{"compound": "β-Si3N4(0001) with 6.0 NH2 and 6.0 NH per nm²", "system": "band of the symmetric N-H stretch of weakly hydrogen-bonded NH2 bonded to Si (3 modes per cell) at the reacting site before the step N-H* + Ru(EtCp)(dmpd) → N-Ru(EtCp)* + Hdmpd (dmpd = 2,4-dimethylpentadienyl), 1.5 nm² cell", "method": "rev-vdW-DF2", "remark": "not checked against measurements", "IR intensity per cell with the field normal to the surface [km/mol]": 0.0}
{"compound": "Si(100)-(2×1) with the dangling bond of each dimer atom saturated by H", "system": "band of the bend of SiH bonded to three Si (2 modes per cell) at the reacting site before the step Si-H* + SiMe3(NMe2) → Si-SiMe3* + HNMe2, 1.2 nm² surface cell", "method": "r2SCAN+rVV10", "remark": "not checked against measurements", "IR intensity per cell with the field normal to the surface [km/mol]": 0.2}